DFT results

Calculations on IrCo6 in P-6m2 with HSE06 yield a density of states within about 0.4 eV of the Fermi energy of 0.416 states/eV per atom, a spin polarization near E$_{F}$ of -24.05 % and a maximum site-projected spin moment of 2.119 μ_B.

With r2SCAN, we obtain for the MoVN$_{2}$ (11$\bar{2}$0) surface in P$\bar{6}$m2 (5.6 Å thin film) an electron work function of 4.41 eV.